When an ultrathin sheet of SnMg$_2$Br$_6$ (+3% in-plane biaxial strain) is calculated with HSE06@PBE, the E$_{vac}$ − E$_{CBM}$ is 3.4 eV.
When an ultrathin sheet of MoWS$_4$ (+0.75% in-plane biaxial strain) is calculated with HSEsol, the E$_{vac}$ − E$_{CBM}$ is 4.0 eV.
We ran DFT (r2SCAN) on an ultrathin sheet of Sb$_4$S$_3$SeTe$_2$ (in-plane uniaxial ε = +2.4%, ⊥ shortest lattice translation) (remark: doubtful) and found that its E$_{vac}$ − E$_{CBM}$ is 4.5 eV.
We ran hybrid DFT (HSE06) on an ultrathin sheet of Zr$_2$S$_3$Se and found that its E$_{vac}$ − E$_{CBM}$ is 5.5 eV.
When an ultrathin sheet of MoWSe$_3$Te (uniaxial Δa/a$_0$ = +1.5% at fixed transverse dimensions, with a the shortest lattice vector) is calculated with HSE06@PBE (remark: doubtful), the E$_{vac}$ − E$_{CBM}$ is 3.6 eV.
We ran DFT (PBEsol) on an ultrathin sheet of Sn$_2$GeMgO$_4$ (+1.6% uniaxial strain along the shortest lattice vector) (remark: doubtful) and found that its E$_{vac}$ − E$_{CBM}$ is 2.1 eV.
We ran DFT (PBEsol) on an ultrathin sheet of PtTe$_2$ (platinum ditelluride) and found that its E$_{vac}$ − E$_{CBM}$ is 4.1 eV.
We ran DFT-LDA on a sheet of HfSSe and found that its E$_{vac}$ − E$_{CBM}$ is 5.3 eV.
When an ultrathin sheet of PbO (plumbous oxide) (lattice fixed to that of SnO) is calculated with DFT (PBE), the E$_{vac}$ − E$_{CBM}$ is 1.8 eV.
When an ultrathin sheet of SnSeTe is calculated with r2SCAN+D3(BJ)-ATM (remark: doubtful), the E$_{vac}$ − E$_{CBM}$ is 5.2 eV.
When an ultrathin sheet of ZrHf$_2$S$_6$ (+1% in-plane biaxial strain) is calculated with HSE06@PBE, the E$_{vac}$ − E$_{CBM}$ is 4.7 eV.
When a sheet of ZrMo2O8 is calculated with DFT (r2SCAN), the E$_{vac}$ − E$_{CBM}$ is 5.5 eV.
We ran DFT (PBEsol) on an ultrathin sheet of GeSe (germanium(II) selenide) and found that its E$_{vac}$ − E$_{CBM}$ is 3.4 eV.
We ran hybrid DFT (HSE06) on an ultrathin sheet of GeS$_2$ (germanium disulphide) and found that its E$_{vac}$ − E$_{CBM}$ is 3.9 eV.
We ran DFT (r2SCAN) on an ultrathin sheet of InBr$_3$ (indium tribromide) and found that its E$_{vac}$ − E$_{CBM}$ is 4.1 eV.
We ran DFT (PBE) on an ultrathin sheet of WMo$_3$Se$_8$ and found that its E$_{vac}$ − E$_{CBM}$ is 5.1 eV.
When an ultrathin sheet of CuTe$_2$Cl (+1.2% in-plane biaxial strain) is calculated with WC, the E$_{vac}$ − E$_{CBM}$ is 4.1 eV.
We ran hybrid DFT (HSE06) on a sheet of WSSe (remark: doubtful: the step to a band edge, which was taken from another method's bands, may not hold here) and found that its E$_{vac}$ − E$_{CBM}$ is 3.8 eV.
When an ultrathin sheet of MoSnHfS$_6$ is calculated with DFT (PBEsol), the E$_{vac}$ − E$_{CBM}$ is 5.5 eV.
When an ultrathin sheet of Pt$_3$S$_3$Te$_2$Se is calculated with DFT (PBE) (remark: doubtful), the E$_{vac}$ − E$_{CBM}$ is 3.9 eV.
When an ultrathin sheet of GaS (gallium monosulfide) is calculated with rSCAN, the E$_{vac}$ − E$_{CBM}$ is 3.8 eV.
When an ultrathin sheet of GaSe (gallium monoselenide) (lattice fixed to that of GaTe) is calculated with DFT (PBEsol), the E$_{vac}$ − E$_{CBM}$ is 5.3 eV.
We ran hybrid DFT (HSE06) on an ultrathin sheet of Ge$_2$S$_3$Se (lattice fixed to that of Sn$_2$S$_3$Se) (remark: doubtful) and found that its E$_{vac}$ − E$_{CBM}$ is 5.7 eV.
When an ultrathin sheet of TiZrHfSe$_6$ is calculated with r2SCAN+rVV10, the E$_{vac}$ − E$_{CBM}$ is 5.3 eV.